Simulation summary

crystal  system  functional  remark  Zn 2p core-level shift (CLS) from the mean Zn binding energy in the pristine film [eV]
reduced-density amorphous InGaZnO4 (ρ = 4.75 g cm⁻³)  Zn atom (neighbours O at 1.93, 1.97, 2.03 and 2.05 Å; nearest metal Zn at 2.99 Å), defect-free, quenched sample 1  HSE06 ΔSCF on r²SCAN geometries  not checked against measurements; a learned potential made the glass  -0.54